Simulation summary

With LAK on r2SCAN geometries, we obtain for a Zn atom (neighbours O at 1.91, 1.91, 1.93 and 2.09 Å; nearest metal Zn at 2.87 Å; 2.53 Å from the defect) at interstitial H (charge 0; as H on metal; nearest metals Zn at 1.8 Å, In at 2.4 Å, Zn at 2.5 Å, In at 2.9 Å and Ga at 3.2 Å) in amorphous InGaZnO4 with a low mass density of 5.53 g cm⁻³ (remark: a learned potential made the glass; this form is never the stable one in HSE06) a spin-up minus spin-down s-electron count in the atomic PAW sphere of -0.002 electrons, an on-site p spin magnetisation within the PAW radius of -0.003 electrons and a d-projected spin population within the atomic PAW sphere of 0.002 electrons. With r²SCAN, we obtain for the antiphase boundary on (110) in InP (space group F-43m) (after sliding sideways from the ideal structure, with 10×10²⁰ free holes per cm³) an expansion normal to the fault plane of -0.02 Å. With optB88-vdW//rev-vdW-DF2, we obtain for the elementary step Si2H6(ads) + Br(ads) → SiH3SiH2(ads) + HBr(ads) on C54-TiSi2(111) with Si termination (remark: not checked against measurements) a ΔE_rxn (species adsorbed separately) of 0.83 eV. With PBE0-D3(BJ)//ωB97X-D3(BJ), we obtain for the gas-phase dipolar dissociation e⁻ + RuH2(CO)2 → RuH2(CO)⁻ + CO⁺ + e⁻ (remark: not checked against measurements) a reaction threshold energy from thermochemistry at 0 K of 14.77 eV.